DFT results

According to harmonic transition-state theory on RPBE//rev-vdW-DF2, the dissociation of adsorbed Ir(CH2CHCH2)3 into adsorbed Ir(CH2CHCH2)2(CH2CHCH) and H on CH2CHCH2-precovered Ir(111) (1.9 CH2CHCH2 per nm²) (slab area 1.61 × 10⁻¹⁴ cm² per cell) (remark: may be too fast, as any rise to the separated fragments isn't counted; the reactant is unbound in this method, so this means little) has a base-10 logarithm of the forward reaction rate constant in s⁻¹ at 200 °C of 13.0, a base-10 logarithm of the forward reaction rate constant in s⁻¹ at 300 °C of 13.1 and a base-10 logarithm of the forward reaction rate constant in s⁻¹ at 400 °C of 13.1.
At the harmonic transition-state theory on optB88-vdW//rev-vdW-DF2 level, the reaction Ti(CH3)2* → Ti(CH3)* + CH3* on Si/Ti-terminated C54-TiSi2(131) (axes a < b < c) (remark: the same calculation in rev-vdW-DF2 missed its lab check on barriers; the surface itself rearranges; no saddle was found on the path) shows a base-10 logarithm of the forward reaction rate constant in s⁻¹ at 200 °C of 2.5, a base-10 logarithm of the forward reaction rate constant in s⁻¹ at 300 °C of 4.7, a base-10 logarithm of the forward reaction rate constant in s⁻¹ at 400 °C of 6.0 and a base-10 logarithm of the per-site reverse rate constant in s⁻¹ at 300 °C and unit coverages of 13.0.
According to harmonic transition-state theory on rev-vdW-DF2, the decomposition of chemisorbed or physisorbed NH3 to surface-bound NH2 and H on Al/Ru-terminated RuAl(110) (remark: this method missed its lab check on barriers) has a base-10 logarithm of the forward reaction rate constant in s⁻¹ at 200 °C of 1.7, a base-10 logarithm of the forward reaction rate constant in s⁻¹ at 300 °C of 3.5, a base-10 logarithm of the forward reaction rate constant in s⁻¹ at 400 °C of 4.7, a base-10 logarithm of the per-site reverse rate constant in s⁻¹ at 300 °C and unit coverages of 1.6 and a log10 of the reaction probability per gas-surface collision at 300 °C of -3.1.
At the harmonic transition-state theory on r²SCAN+rVV10//rev-vdW-DF2 level, the reaction Ru(C6H6)(tmm)* → Ru(tmm)* + C6H6* on Ru(0001) precovered with 10.1 H per nm² (1.59 nm² cell, tmm: trimethylenemethane) (remark: the same calculation in rev-vdW-DF2 missed its lab check on clean surfaces' barriers; the search may have missed a lower arrangement of the layer; DFT didn't follow the whole path; may be too fast, as any rise to the separated fragments isn't counted) shows a base-10 logarithm of the forward reaction rate constant in s⁻¹ at 200 °C of 1.6, a base-10 logarithm of the forward reaction rate constant in s⁻¹ at 300 °C of 3.5 and a base-10 logarithm of the forward reaction rate constant in s⁻¹ at 400 °C of 4.9.
According to harmonic transition-state theory on RPBE//rev-vdW-DF2, the elementary step SiIN(CH3)2* + * → N(CH3)2* + SiI* on Si-terminated Mo5Si3(110) has a base-10 logarithm of the forward reaction rate constant in s⁻¹ at 200 °C of 1.8, a base-10 logarithm of the forward reaction rate constant in s⁻¹ at 300 °C of 3.6, a base-10 logarithm of the forward reaction rate constant in s⁻¹ at 400 °C of 4.8 and a base-10 logarithm of the per-site reverse rate constant in s⁻¹ at 300 °C and unit coverages of 2.5.
At the harmonic transition-state theory on r²SCAN+rVV10//rev-vdW-DF2 level, the reaction Mo(CH2CHCH2)Cp(CO)* → MoCp(CO)* + CH2CHCH2* on Mo(321) (remark: the same calculation in rev-vdW-DF2 missed its lab check on barriers; an adsorbate's ring lies on the surface, and has nearly left its metal) shows a base-10 logarithm of the forward reaction rate constant in s⁻¹ at 200 °C of 7.9, a base-10 logarithm of the forward reaction rate constant in s⁻¹ at 300 °C of 8.9 and a base-10 logarithm of the forward reaction rate constant in s⁻¹ at 400 °C of 9.6.
At the harmonic transition-state theory on RPBE//rev-vdW-DF2 level, CO* -> C* + O* on Al-terminated Ni2Al3(10-11) shows a base-10 logarithm of the forward reaction rate constant in s⁻¹ at 200 °C of 7.0, a base-10 logarithm of the forward reaction rate constant in s⁻¹ at 300 °C of 8.1, a base-10 logarithm of the forward reaction rate constant in s⁻¹ at 400 °C of 8.8, a base-10 logarithm of the per-site reverse rate constant in s⁻¹ at 300 °C and unit coverages of -12.4 and a log10 of the reaction probability per gas-surface collision at 300 °C of -2.4.
At the harmonic transition-state theory on RPBE//rev-vdW-DF2 level, the reaction Al(iPr-amd)I* → AlI* + iPr-amd* on Al/Cu-terminated η2-CuAl(001) (axes b < c < a) (iPr-amd: N,N'-diisopropylacetamidinate) shows a base-10 logarithm of the forward reaction rate constant in s⁻¹ at 200 °C of 4.9, a base-10 logarithm of the forward reaction rate constant in s⁻¹ at 300 °C of 6.6, a base-10 logarithm of the forward reaction rate constant in s⁻¹ at 400 °C of 7.8 and a base-10 logarithm of the per-site reverse rate constant in s⁻¹ at 300 °C and unit coverages of 2.3.
At the harmonic transition-state theory on RPBE//rev-vdW-DF2 level, loss of the CF3C(O)CC(CF3)O ligand from adsorbed Rh(CF3C(O)CC(CF3)O)(CO)2, giving Rh(CO)2* + CF3C(O)CC(CF3)O*, on Rh(211) (remark: the barrier may be too low, as DFT didn't follow the whole path) shows a base-10 logarithm of the forward reaction rate constant in s⁻¹ at 200 °C of 1.9, a base-10 logarithm of the forward reaction rate constant in s⁻¹ at 300 °C of 3.8, a base-10 logarithm of the forward reaction rate constant in s⁻¹ at 400 °C of 5.2 and a base-10 logarithm of the per-site reverse rate constant in s⁻¹ at 300 °C and unit coverages of 11.1.
According to harmonic transition-state theory on RPBE//rev-vdW-DF2, the surface step Al(CH3)2Cl2* + NiCl* → Al(CH3)Cl2* + Ni(CH3)Cl* on the aluminum-terminated (100) face of NiAl (remark: the saddle is only one stage's, and another may be higher; DFT didn't follow the whole path) has a lg(kf/s⁻¹) at 200 °C, site-normalised, unit coverages of 6.1, a lg(kf/s⁻¹) at 300 °C, site-normalised, unit coverages of 7.1, a lg(kf/s⁻¹) at 400 °C, site-normalised, unit coverages of 7.9 and a base-10 logarithm of the per-site reverse rate constant in s⁻¹ at 300 °C and unit coverages of 3.0.
According to harmonic transition-state theory on r²SCAN+rVV10//rev-vdW-DF2, SiH3CH3(ads) → CH3(ads) + SiH3(ads) on mixed-terminated (Co/Si) CoSi2(110) (remark: the same calculation in rev-vdW-DF2 missed its lab check on barriers; it probably has a faster way to split; only an estimate, as no saddle converged) has a base-10 logarithm of the forward reaction rate constant in s⁻¹ at 200 °C of 4.8, a base-10 logarithm of the forward reaction rate constant in s⁻¹ at 300 °C of 5.8, a base-10 logarithm of the forward reaction rate constant in s⁻¹ at 400 °C of 6.5, a base-10 logarithm of the per-site reverse rate constant in s⁻¹ at 300 °C and unit coverages of -0.9 and a log10 of the reaction probability per gas-surface collision at 300 °C of -5.9.
According to harmonic transition-state theory on r²SCAN+rVV10//rev-vdW-DF2, the reaction AlH(acac)* → Al(acac)* + H* on Al/Cu-terminated θ-CuAl2(101) (acac: acetylacetonate) (remark: the same calculation in rev-vdW-DF2 missed its lab check on barriers) has a base-10 logarithm of the forward reaction rate constant in s⁻¹ at 200 °C of 8.6, a base-10 logarithm of the forward reaction rate constant in s⁻¹ at 300 °C of 9.8, a base-10 logarithm of the forward reaction rate constant in s⁻¹ at 400 °C of 10.6 and a base-10 logarithm of the per-site reverse rate constant in s⁻¹ at 300 °C and unit coverages of 10.4.
At the harmonic transition-state theory on r²SCAN+rVV10//rev-vdW-DF2 level, H transfer to the surface (SiH3N(CH3)2* → SiH2N(CH3)2* + H*) on the Si-terminated Mo3Si(110) slab with a preadsorbed Mo layer of 17.7 atoms nm⁻² (slab area 1.35 × 10⁻¹⁴ cm² per cell) (remark: the same calculation in rev-vdW-DF2 missed its lab check on clean surfaces' barriers; it may split as it lands; the saddle is mainly another motion than the bond's breaking; may be too fast, as any rise to the separated fragments isn't counted) shows a base-10 logarithm of the forward reaction rate constant in s⁻¹ at 200 °C of 9.4, a base-10 logarithm of the forward reaction rate constant in s⁻¹ at 300 °C of 10.0 and a base-10 logarithm of the forward reaction rate constant in s⁻¹ at 400 °C of 10.4.
At the harmonic transition-state theory on RPBE//rev-vdW-DF2 level, the reaction IrCl3* + Si* → IrCl2* + SiCl* on Si-terminated IrSi(011) (axes b < a < c) precovered with 7.6 Si per nm² (1.57 nm² cell) (remark: an adsorbed state may be short-lived; it may split as it lands; the surface itself rearranges; may be too fast, as any rise to the separated fragments isn't counted) shows a lg(kf/s⁻¹) at 200 °C, site-normalised, unit coverages of 5.6, a lg(kf/s⁻¹) at 300 °C, site-normalised, unit coverages of 6.9 and a lg(kf/s⁻¹) at 400 °C, site-normalised, unit coverages of 7.8.
At the harmonic transition-state theory on r²SCAN+rVV10//rev-vdW-DF2 level, Zr(CH3O)(CH3)* → Zr(CH3O)* + CH3* on the Si-terminated ZrSi2(021) surface (c < a < b) (remark: the same calculation in rev-vdW-DF2 missed its lab check on barriers) shows a base-10 logarithm of the forward reaction rate constant in s⁻¹ at 200 °C of 9.7, a base-10 logarithm of the forward reaction rate constant in s⁻¹ at 300 °C of 10.3, a base-10 logarithm of the forward reaction rate constant in s⁻¹ at 400 °C of 10.7 and a base-10 logarithm of the per-site reverse rate constant in s⁻¹ at 300 °C and unit coverages of 3.1.
According to harmonic transition-state theory on optB88-vdW//rev-vdW-DF2, CHNH2(ads) → CHNH(ads) + H(ads) on Al-terminated D023-ZrAl3(110) (remark: the same calculation in rev-vdW-DF2 missed its lab check on barriers) has a base-10 logarithm of the forward reaction rate constant in s⁻¹ at 200 °C of 3.9, a base-10 logarithm of the forward reaction rate constant in s⁻¹ at 300 °C of 5.5, a base-10 logarithm of the forward reaction rate constant in s⁻¹ at 400 °C of 6.6 and a base-10 logarithm of the per-site reverse rate constant in s⁻¹ at 300 °C and unit coverages of -0.7.
According to harmonic transition-state theory on rev-vdW-DF2, cyclo[C(CH3)(SiI2)CHCHCHCH]* splitting into cyclo[C(CH3)(SiI)CHCHCHCH]* and I* on Si-terminated HfSi(210) (lattice axes b < c < a) (remark: this method missed its lab check on barriers) has a base-10 logarithm of the forward reaction rate constant in s⁻¹ at 200 °C of 11.9, a base-10 logarithm of the forward reaction rate constant in s⁻¹ at 300 °C of 12.2, a base-10 logarithm of the forward reaction rate constant in s⁻¹ at 400 °C of 12.4 and a base-10 logarithm of the per-site reverse rate constant in s⁻¹ at 300 °C and unit coverages of 10.0.
At the harmonic transition-state theory on optB88-vdW//rev-vdW-DF2 level, the HBr* dissociation step to Br* + H* on Al3Sc(111), Al/Sc termination, 8.6 Br per nm² precoverage (slab area 1.16 × 10⁻¹⁴ cm² per cell) (remark: the same calculation in rev-vdW-DF2 missed its lab check on clean surfaces' barriers; the barrier may be too low, as DFT didn't follow the whole path) shows a base-10 logarithm of the forward reaction rate constant in s⁻¹ at 200 °C of 4.8, a base-10 logarithm of the forward reaction rate constant in s⁻¹ at 300 °C of 6.0, a base-10 logarithm of the forward reaction rate constant in s⁻¹ at 400 °C of 6.9, a base-10 logarithm of the per-site reverse rate constant in s⁻¹ at 300 °C and unit coverages of 3.7 and a log10 of the reactive sticking coefficient at 300 °C, neglecting site blocking by the layer of -6.1.
According to harmonic transition-state theory on RPBE//rev-vdW-DF2, H transfer to the surface (SiH4* → SiH3* + H*) on the Si-terminated NbSi2(10-12) slab with a preadsorbed Br layer of 6.5 atoms nm⁻² (slab area 1.53 × 10⁻¹⁴ cm² per cell) (remark: the surface itself rearranges; the reactant is unbound in this method, so this means little) has a base-10 logarithm of the forward reaction rate constant in s⁻¹ at 200 °C of -0.5, a base-10 logarithm of the forward reaction rate constant in s⁻¹ at 300 °C of 1.4 and a base-10 logarithm of the forward reaction rate constant in s⁻¹ at 400 °C of 2.7.
At the harmonic transition-state theory on r²SCAN+rVV10//rev-vdW-DF2 level, *SiH2(CH3)2 → *SiH(CH3)2 + *H over W(110) (remark: the same calculation in rev-vdW-DF2 missed its lab check on barriers; it probably has a faster way to split) shows a base-10 logarithm of the forward reaction rate constant in s⁻¹ at 200 °C of 12.7, a base-10 logarithm of the forward reaction rate constant in s⁻¹ at 300 °C of 12.7, a base-10 logarithm of the forward reaction rate constant in s⁻¹ at 400 °C of 12.7, a base-10 logarithm of the per-site reverse rate constant in s⁻¹ at 300 °C and unit coverages of 10.3 and a log10 of the reaction probability per gas-surface collision at 300 °C of 0.0.
At the harmonic transition-state theory on RPBE//rev-vdW-DF2 level, the decomposition of chemisorbed or physisorbed HfNI3 to surface-bound HfNI2 and I on Hf/N-terminated HfN(100) (remark: the saddle has no imaginary mode on a rigid slab) shows a base-10 logarithm of the forward reaction rate constant in s⁻¹ at 200 °C of 9.7, a base-10 logarithm of the forward reaction rate constant in s⁻¹ at 300 °C of 10.1, a base-10 logarithm of the forward reaction rate constant in s⁻¹ at 400 °C of 10.5 and a base-10 logarithm of the per-site reverse rate constant in s⁻¹ at 300 °C and unit coverages of 9.3.
According to harmonic transition-state theory on optB88-vdW//rev-vdW-DF2, the reaction SiHF* → SiH* + F* on Pt(111) (remark: the same calculation in rev-vdW-DF2 missed its lab check on barriers; the saddle has no imaginary mode on a rigid slab) has a base-10 logarithm of the forward reaction rate constant in s⁻¹ at 200 °C of -6.6, a base-10 logarithm of the forward reaction rate constant in s⁻¹ at 300 °C of -3.3, a base-10 logarithm of the forward reaction rate constant in s⁻¹ at 400 °C of -0.9 and a base-10 logarithm of the per-site reverse rate constant in s⁻¹ at 300 °C and unit coverages of 11.2.
According to harmonic transition-state theory on r²SCAN+rVV10//rev-vdW-DF2, the reaction SiCl4* → SiCl3* + Cl* on Si-terminated PtSi(011) (axes b < a < c) precovered with 5.1 Cl per nm² (1.58 nm² cell) (remark: the same calculation in rev-vdW-DF2 missed its lab check on clean surfaces' barriers; the barrier may be too high, as the path starts above the reactants' lowest state; the layer rearranges into a higher form than its reference, and a lower one may exist) has a base-10 logarithm of the forward reaction rate constant in s⁻¹ at 200 °C of -10.2, a base-10 logarithm of the forward reaction rate constant in s⁻¹ at 300 °C of -6.3, a base-10 logarithm of the forward reaction rate constant in s⁻¹ at 400 °C of -3.6 and a log10 of the reactive sticking coefficient at 300 °C, neglecting site blocking by the layer of -19.9.
At the harmonic transition-state theory on rev-vdW-DF2 level, Mo(PF3)3* → Mo(PF3)2* + PF3* on the Si-terminated (10-11) surface of hexagonal MoSi2 (remark: this method missed its lab check on barriers) shows a base-10 logarithm of the forward reaction rate constant in s⁻¹ at 200 °C of -3.4, a base-10 logarithm of the forward reaction rate constant in s⁻¹ at 300 °C of -0.4, a base-10 logarithm of the forward reaction rate constant in s⁻¹ at 400 °C of 1.7 and a base-10 logarithm of the per-site reverse rate constant in s⁻¹ at 300 °C and unit coverages of 2.4.
According to harmonic transition-state theory on RPBE//rev-vdW-DF2, the decomposition of chemisorbed or physisorbed C2H4 to surface-bound CH2CH and H on Si/Ti-terminated Ti5Si3(0001) (remark: the program warned about an electronic state) has a base-10 logarithm of the forward reaction rate constant in s⁻¹ at 200 °C of 4.9, a base-10 logarithm of the forward reaction rate constant in s⁻¹ at 300 °C of 6.3, a base-10 logarithm of the forward reaction rate constant in s⁻¹ at 400 °C of 7.3, a base-10 logarithm of the per-site reverse rate constant in s⁻¹ at 300 °C and unit coverages of -1.9 and a log10 of the reaction probability per gas-surface collision at 300 °C of -1.4.
According to harmonic transition-state theory on rev-vdW-DF2, SiH3Cl* → SiH3* + Cl* on the Si-terminated tetragonal WSi2(112) surface with 4.0 N(CH3)2/nm² preadsorbed (slab area 1.24 × 10⁻¹⁴ cm² per cell) (remark: this method missed its lab check on clean surfaces' barriers; the barrier may be too high, as the path starts above the reactants' lowest state) has a base-10 logarithm of the forward reaction rate constant in s⁻¹ at 200 °C of -3.7, a base-10 logarithm of the forward reaction rate constant in s⁻¹ at 300 °C of -1.1, a base-10 logarithm of the forward reaction rate constant in s⁻¹ at 400 °C of 0.7, a base-10 logarithm of the per-site reverse rate constant in s⁻¹ at 300 °C and unit coverages of -6.8 and a log10 of the reactive sticking coefficient at 300 °C, neglecting site blocking by the layer of -14.0.
According to harmonic transition-state theory on RPBE//rev-vdW-DF2, SiH2I2(ads) → SiHI2(ads) + H(ads) on acac-precovered (1.9 nm⁻²) Ni/Si-terminated NiSi(111) (1.54 nm² cell, acac: acetylacetonate) (remark: a lower path may have been missed; the saddle is mainly another motion than the bond's breaking; the reactant is unbound in this method, so this means little) has a base-10 logarithm of the forward reaction rate constant in s⁻¹ at 200 °C of 9.3, a base-10 logarithm of the forward reaction rate constant in s⁻¹ at 300 °C of 9.8 and a base-10 logarithm of the forward reaction rate constant in s⁻¹ at 400 °C of 10.2.
At the harmonic transition-state theory on r²SCAN+rVV10//rev-vdW-DF2 level, Al(CH3)2Cl* dissociation to Al(CH3)Cl* and CH3* on Al–Rh-terminated RhAl(110) with an adlayer of 15.8 Al atoms nm⁻² (slab area 1.01 × 10⁻¹⁴ cm² per cell) (remark: the same calculation in rev-vdW-DF2 missed its lab check on clean surfaces' barriers; the surface itself rearranges; may be too fast, as any rise to the separated fragments isn't counted) shows a base-10 logarithm of the forward reaction rate constant in s⁻¹ at 200 °C of 11.7, a base-10 logarithm of the forward reaction rate constant in s⁻¹ at 300 °C of 11.9, a base-10 logarithm of the forward reaction rate constant in s⁻¹ at 400 °C of 12.0 and a log10 of the reaction probability per gas-surface collision at 300 °C of 0.0.
At the harmonic transition-state theory on rev-vdW-DF2 level, Mo(NH3)Br* dissociation to MoBr* + NH3* on β-Mo2N(001) (Mo/N termination) (remark: this method missed its lab check on barriers) shows a base-10 logarithm of the forward reaction rate constant in s⁻¹ at 200 °C of 6.1, a base-10 logarithm of the forward reaction rate constant in s⁻¹ at 300 °C of 7.2 and a base-10 logarithm of the forward reaction rate constant in s⁻¹ at 400 °C of 8.0.